Ba1 In1 Mg1 Sr1 in F4̄3m, #216, Ag atom occupying a Mg lattice site (Ag_{Mg}), 1/8 substitution
functional: r²SCAN
D(E) averaged from about 0.4 eV below to about 0.4 eV above EF: 0.750 states/eV per atom

N1 Ti2 Zn1 in P6₃/mmc, #194, Si atom occupying a Zn lattice site (Si_{Zn}), 25% Si doping
functional: GGA-PBEsol
D(E) averaged from about 0.4 eV below to about 0.4 eV above EF: 0.521 states/eV per atom

Pt3 Se4 in I4₁/amd, #141, Sb atom occupying a Pt lattice site (Sb_{Pt}) (6-fold site), 1/12 substitution
functional: HSE
D(E) averaged from about 0.4 eV below to about 0.4 eV above EF: 0.271 states/eV per atom

Ca1 Cu6 Sb4 in P3, #143, neutral Sb self-interstitial (Sbᵢ), cell size N_atoms = 33
functional: GGA-PBEsol
D(E) averaged from about 0.4 eV below to about 0.4 eV above EF: 0.382 states/eV per atom

Co5 Cu2 Ru1 in P6̄m2, #187, Au atom occupying a Cu lattice site (Au_{Cu}), 25% Au doping
functional: DFT-LDA
D(E) averaged from about 0.4 eV below to about 0.4 eV above EF: 1.151 states/eV per atom
spin polarization ratio near the Fermi energy: -29.97 %
total spin magnetic moment of the cell: 15.38 Bohr magnetons
highest spin magnetic moment among all atomic sites: 1.579 Bohr magnetons

CaMnIn4Se8 in R3m, S substituting for Se (next to 4 In), 1 in 16
functional: HSE
D(E) averaged from about 0.4 eV below to about 0.4 eV above EF: 0.096 states/eV per atom
spin polarization ratio near the Fermi energy: 94.09 %
total spin magnetic moment of the cell: 9.973 Bohr magnetons
highest spin magnetic moment among all atomic sites: 4.574 Bohr magnetons

In1 Ni1 Rh1 Zr1 in F4̄3m, #216, Ag atom occupying an In lattice site (Ag_{In}), 1/8 substitution
functional: r²SCAN
D(E) averaged from about 0.4 eV below to about 0.4 eV above EF: 0.731 states/eV per atom

Np1 Si2 in C2/c, #15, Ca atom occupying a Np lattice site (Ca_{Np}), 1/8 substitution
functional: GGA-PBEsol
D(E) averaged from about 0.4 eV below to about 0.4 eV above EF: 1.693 states/eV per atom
spin polarization ratio near the Fermi energy: 9.01 %
total spin magnetic moment of the cell: 3.884 Bohr magnetons
highest spin magnetic moment among all atomic sites: 3.367 Bohr magnetons

Ag1 Mg3 Y3 Zn2 in P31m, #157, neutral antisite Zn on the Y sublattice (Zn_{Y}), cell size N_atoms = 27
functional: BEEF-vdW
D(E) averaged from about 0.4 eV below to about 0.4 eV above EF: 0.797 states/eV per atom

fluorite-type PtIn₂, Cd atom occupying an In lattice site (Cd_{In}), 1/16 substitution
functional: HISS
D(E) averaged from about 0.4 eV below to about 0.4 eV above EF: 0.342 states/eV per atom

Ba3 Fe2 O9 Ru1 in P3̄m1, #164, Re atom occupying a Fe lattice site (Re_{Fe}), 1/4 substitution
functional: GGA-PBEsol
D(E) averaged from about 0.4 eV below to about 0.4 eV above EF: 0.333 states/eV per atom
spin polarization ratio near the Fermi energy: -25.86 %
total spin magnetic moment of the cell: 15.33 Bohr magnetons
highest spin magnetic moment among all atomic sites: 3.526 Bohr magnetons

Fe3Co2Pt3Ni4 in Pm
functional: WC
D(E) averaged from about 0.4 eV below to about 0.4 eV above EF: 0.821 states/eV per atom
spin polarization ratio near the Fermi energy: -45.95 %
highest spin magnetic moment among all atomic sites: 2.883 Bohr magnetons

ZrVNi in Amm2, neutral V-on-Ni antisite (next to 2 Ni, 4 V and 6 Zr), 36-atom cell
functional: r²SCAN+rVV10
D(E) averaged from about 0.4 eV below to about 0.4 eV above EF: 1.105 states/eV per atom

Al1 Sc6 Sn1 in P4/mmm, #123
functional: GGA-PBEsol
D(E) averaged from about 0.4 eV below to about 0.4 eV above EF: 1.414 states/eV per atom

P1 Te1 Y2 in R3̄m, #166
functional: optB88-vdW
D(E) averaged from about 0.4 eV below to about 0.4 eV above EF: 0.361 states/eV per atom

La1 Mg1 Si2 in I4₁/amd, #141
functional: r²SCAN
D(E) averaged from about 0.4 eV below to about 0.4 eV above EF: 0.245 states/eV per atom

Au2 Co1 Cu3 Sn6 in P3m1, #156, neutral Sn-site vacancy (V_{Sn}) (site 3 of 6), cell size N_atoms = 36
functional: r²SCAN+SOC
D(E) averaged from about 0.4 eV below to about 0.4 eV above EF: 0.432 states/eV per atom

B1 N4 Zr5 in I4/m, #87, neutral N-site vacancy (V_{N}), cell size N_atoms = 30
functional: r²SCAN
D(E) averaged from about 0.4 eV below to about 0.4 eV above EF: 0.276 states/eV per atom

In2 O1 Y6 in Fm3̄m, #225, Si atom occupying an In lattice site (Si_{In}), 1/8 substitution
functional: HSE03
D(E) averaged from about 0.4 eV below to about 0.4 eV above EF: 0.827 states/eV per atom

Ca3 Cu4 in R3̄, #148, neutral N in an interstitial position (Nᵢ), cell size N_atoms = 28
functional: rev-vdW-DF2
D(E) averaged from about 0.4 eV below to about 0.4 eV above EF: 0.458 states/eV per atom

In1 S6 Ti3 in R3̄, #148, neutral Ti-site vacancy (V_{Ti}) (site 1 of 2), cell size N_atoms = 40
functional: HSE
remark: doubtful
D(E) averaged from about 0.4 eV below to about 0.4 eV above EF: 0.096 states/eV per atom

Al3 Co1 Sc3 Sn2 in P31m, #157, neutral antisite Sn on the Sc sublattice (Sn_{Sc}), cell size N_atoms = 27
functional: HISS
D(E) averaged from about 0.4 eV below to about 0.4 eV above EF: 0.275 states/eV per atom

ScAuGa in P-6m2
functional: AM05
D(E) averaged from about 0.4 eV below to about 0.4 eV above EF: 0.521 states/eV per atom

In1 La1 Mg1 Zn2 in I4̄m2, #119, neutral antisite Zn on the Mg sublattice (Zn_{Mg}), cell size N_atoms = 25
functional: r²SCAN
D(E) averaged from about 0.4 eV below to about 0.4 eV above EF: 0.490 states/eV per atom